Q: What does r2SCAN meta-GGA give for Sc2ZrAgCu2Al3 (Amm2)?
A: The ΔEf is -0.43 eV/atom.

Q: What does OFR2 give for LaNi4Ag (F-43m, no. 216)?
A: The volume is 14.4 Å3/atom.

Task: estimate the HSE06 hybrid DFT result for SrCu (R-3m, no. 166) (uniaxial strain ε = -1% along [0001]).
Answer: electronic DOS in a window of about ±0.2 eV centered on the Fermi energy 0.463 states/eV per atom, average electron speed at the Fermi level 6.091 10⁵ m/s, elastic strain energy 0.276 meV/atom and uniaxial stress σ (positive in tension) -0.316 GPa

Task: estimate the HSEsol+SOC result for Ba3HfTi2P6 (C2/m, no. 12).
Answer: electronic DOS in a window of about ±0.4 eV centered on the Fermi energy 0.160 states/eV per atom and BaTiP2–BaHfP2 mixing energy (R-3m endmembers as reference) 9.710 meV/atom

Q: What does rSCAN give for NbMo3 (P4/mmm, no. 123) (remark: doubtful)?
A: The average electron speed at the Fermi level is 7.000 10⁵ m/s.

Task: estimate the DFT (PBEsol) result for Ir2AgZn3 (Cmmm, no. 65).
Answer: θD from elastic constants 318.9 K

Task: estimate the DFT (PBEsol) result for GdAuZn2Ga (I-4m2, no. 119).
Answer: mass density 10.03 g cm⁻³, nearest-neighbor distance averaged over all atoms 2.599 angstrom, a-axis lattice constant 4.137 angstrom, c 10.73 angstrom and average Gd-site bond length (16 nearest neighbors) 3.272 angstrom

Q: What does r2SCAN meta-GGA give for K2TlAsCl6 (R3, no. 146) (ε_biax = +1.6% in the (11-20) plane)?
A: The volume is 31.9 Å3/atom.